formula & space group & functional & mean V–neighbor distance (2 nearest neighbors) [Å] \\
\hline
Hf2Ti3VIn2C2 & Fmmm & r2SCAN meta-GGA & 2.010 \\